Calculated properties

## trigonal Ta$_{2}$C (#164), vacancy-mediated migration of Fe, on the Ta sublattice, in a pair with one Ta vacancy
RPBE on r2SCAN geometries results
magnetic moment of Fe (in the lowest state): 2.21 μB